Calculated properties

Si0.5Ge0.5(100)-p(2×2) (clean, asymmetric-dimer model), surface Si atom (bonded to Si and Ge, and to 2 O of the adsorbate; 0.8 Å below the adsorbate-free surface's top heavy atom) beside reacted RuO4 (split into ORu (on Ge and Si), 2 × O (on Ge and Si) and O (on Si)), adsorbate coverage of 0.82 per nm²
functional: PBEsol ΔSCF on r2SCAN+rVV10 geometries
remark: its lab check passed, but had no case like this; one random arrangement of the alloy; other products may be lower
core-level Si 2p3/2 binding energy (from the vacuum level of the adsorbate-free surface, calibrated to one measured line): 104.74 eV
core-level Si 2p3/2 binding-energy shift (relative to the substrate's own line): 0.45 eV

bare (10-10) β-Si3N4, surface Si atom (bonded to 3 N, and to N of the adsorbate; 0.2 Å above the adsorbate-free surface's top heavy atom) beside intact adsorbed aniline, adsorbate coverage of 0.76 per nm²
functional: PBEsol ΔSCF on r2SCAN+rVV10 geometries
remark: its lab check passed, but had no case like this; at best metastable, as a reacted form is lower; a bond of the surface opens
core-level Si 2p3/2 binding energy (from the vacuum level of the adsorbate-free surface, calibrated to one measured line): 108.15 eV
core-level Si 2p3/2 binding-energy shift (relative to the substrate's own line): 0.88 eV

bare (110) face of In0.5Ga0.5As, Si atom (in ClH2Si; bonded to 2 H and Cl, and to As of the surface) of reacted SiH2Cl2 (split into ClH2Si (on As) and Cl (on Ga)), adsorbate coverage of 0.69 per nm²
functional: PBEsol ΔSCF on r2SCAN+rVV10 geometries
remark: its lab check passed, but had no case like this; the alloy is an ordered stand-in; other products may be lower
core-level Si 2p3/2 binding energy (from the vacuum level of the adsorbate-free surface, calibrated to one measured line): 106.15 eV

GaAs(100)-(2×2), ending in As dimers with one H each, Si atom (in C5H16NSi, which has no bond to the surface; bonded to 3 C and N) of reacted SiMe3(NMe2) (turned into C5H16NSi (with H from the slab, with no bond to the surface)), adsorbate coverage of 0.78 per nm²
functional: HSE06 ΔSCF on r2SCAN+rVV10 geometries
remark: its lab check passed, but had no case like this; other products may be lower
core-level Si 2p3/2 binding energy (from the vacuum level of the adsorbate-free surface, calibrated to one measured line): 107.14 eV

O(2×2)/Ru(0001) surface with hcp-site O at 1/4 ML coverage, Si atom (in C8H20N2Si; bonded to 2 N, and to O and Ru of the surface) of reacted SiH2(NHtBu)2 (split into C8H20N2Si (on O and Ru) and 2 × H (on Ru)), adsorbate coverage of 0.57 per nm²
functional: PBEsol ΔSCF on r2SCAN+rVV10 geometries
remark: its lab check passed, but had no case like this; other products may be lower
core-level Si 2p3/2 binding energy (from the Fermi level, calibrated to one measured line): 100.51 eV

clean, distorted cubic TaN(100) surface, Si atom (bonded to 3 Cl, and to Ta of the surface) of intact adsorbed Si2Cl6, adsorbate coverage of 0.65 per nm²
functional: r2SCAN ΔSCF on r2SCAN+rVV10 geometries
remark: its lab check passed, but had no case like this; the thin slab distorts; the surface is metastable, as it has a lower form; partly dissociated, with a bond stretched by over 18%; the slab is probably too thin, so it may be 0.4 eV off
core-level Si 2p3/2 binding energy (from the Fermi level, calibrated to one measured line): 102.02 eV

clean C54-TiSi2(001) slab, surface Si atom (bonded to Si and 4 Ti, and to Hf of the adsorbate; level with the adsorbate-free surface's top heavy atom; one of 2 alike) beside intact adsorbed Hf(NEtMe)4, adsorbate coverage of 0.64 per nm²
functional: r2SCAN ΔSCF on r2SCAN+rVV10 geometries
remark: its lab check passed, but had no case like this; the thin slab distorts; the surface is metastable, as it has a lower form
core-level Si 2p3/2 binding energy (from the Fermi level, calibrated to one measured line): 98.93 eV
core-level Si 2p3/2 binding-energy shift (relative to the substrate's own line): -0.05 eV
initial-state part of the Si 2p3/2 shift (relative to the substrate's own line): 0.07 eV
final-state (screening) part of the Si 2p3/2 shift (relative to the substrate's own line): -0.12 eV

a-Al2O3 (7.2 OH/nm²), Si atom (bonded to 3 O and C) of intact adsorbed SiPh(OMe)3, adsorbate coverage of 0.45 per nm²
functional: r2SCAN ΔSCF on r2SCAN+rVV10 geometries
remark: its lab check passed, but had no case like this; one small patch, and a learned potential made the glass; the surface is metastable, as it has a lower form
core-level Si 2p3/2 binding energy (from the vacuum level of the adsorbate-free surface, calibrated to one measured line): 107.82 eV